Within r²SCAN+rVV10, the cadmium zinc tin nitride CdZn2Sn3N6 in C2, No. 5 is found to have a cell volume per atom of 14.1 Å3/atom.
the lanthanum gallium aluminum silicide LaGaAl44Si14 in P4/m, No. 83 was studied in r2SCAN, where its E_f equals 0.14 eV/atom.